First-principles data

monoclinic LuY₃S₄ (C2/m) by r²SCAN -> intraband plasma frequency 6.14 eV, square root of the mean-square Fermi velocity 8.30 ×10⁵ m/s, electrical resistivity times electron MFP 11.4 ×10⁻¹⁶ Ω m², minimum plasma frequency 5.71 eV, Drude plasma energy (maximum over directions) 6.35 eV, figure of merit ρλ along the optimal transport axis 10.8 ×10⁻¹⁶ Ω m²
orthorhombic BiSc₆Se₄ (Cmcm) by r²SCAN -> intraband plasma frequency 2.13 eV, square root of the mean-square Fermi velocity 2.32 ×10⁵ m/s, electrical resistivity times electron MFP 27.1 ×10⁻¹⁶ Ω m², minimum plasma frequency 1.90 eV, Drude plasma energy (maximum over directions) 2.25 eV, figure of merit ρλ along the optimal transport axis 23.3 ×10⁻¹⁶ Ω m²
La3Rh2PtIn3 (P-62m) by r²SCAN -> intraband plasma frequency 3.21 eV, square root of the mean-square Fermi velocity 4.19 ×10⁵ m/s, electrical resistivity times electron MFP 21.3 ×10⁻¹⁶ Ω m², minimum plasma frequency 2.38 eV, Drude plasma energy (maximum over directions) 4.44 eV, figure of merit ρλ along the optimal transport axis 11.7 ×10⁻¹⁶ Ω m²
tetragonal Hf₂Si (dihafnium silicide) (I4/mcm) by r²SCAN -> intraband plasma frequency 3.53 eV, square root of the mean-square Fermi velocity 4.73 ×10⁵ m/s, electrical resistivity times electron MFP 20.6 ×10⁻¹⁶ Ω m², minimum plasma frequency 2.80 eV, Drude plasma energy (maximum over directions) 4.66 eV, figure of merit ρλ along the optimal transport axis 12.3 ×10⁻¹⁶ Ω m²
FeRu6Al5 (Cmmm) by r²SCAN -> intraband plasma frequency 3.83 eV, square root of the mean-square Fermi velocity 3.40 ×10⁵ m/s, electrical resistivity times electron MFP 12.8 ×10⁻¹⁶ Ω m², minimum plasma frequency 3.51 eV, Drude plasma energy (maximum over directions) 4.36 eV, figure of merit ρλ along the optimal transport axis 9.90 ×10⁻¹⁶ Ω m²
Ca2ZnSb (Amm2) by r²SCAN+rVV10 -> intraband plasma frequency 2.59 eV, square root of the mean-square Fermi velocity 5.36 ×10⁵ m/s, electrical resistivity times electron MFP 40.9 ×10⁻¹⁶ Ω m², minimum plasma frequency 1.01 eV, Drude plasma energy (maximum over directions) 4.23 eV, figure of merit ρλ along the optimal transport axis 16.1 ×10⁻¹⁶ Ω m²
rhombohedral MgPt₃B (R3̄m) by r²SCAN -> intraband plasma frequency 4.37 eV, square root of the mean-square Fermi velocity 7.55 ×10⁵ m/s, electrical resistivity times electron MFP 20.3 ×10⁻¹⁶ Ω m², minimum plasma frequency 3.44 eV, Drude plasma energy (maximum over directions) 5.79 eV, figure of merit ρλ along the optimal transport axis 12.3 ×10⁻¹⁶ Ω m²
AcPdPtO6 (P-31c) by r²SCAN -> intraband plasma frequency 1.22 eV, square root of the mean-square Fermi velocity 1.17 ×10⁵ m/s, electrical resistivity times electron MFP 41.7 ×10⁻¹⁶ Ω m², minimum plasma frequency 1.19 eV, Drude plasma energy (maximum over directions) 1.27 eV, figure of merit ρλ along the optimal transport axis 37.9 ×10⁻¹⁶ Ω m²